DFT results

When the (001) surface of monoclinic Ir2Co (C2/m) (12.0 Å film) is calculated with HSE06, the work function is 5.1 eV.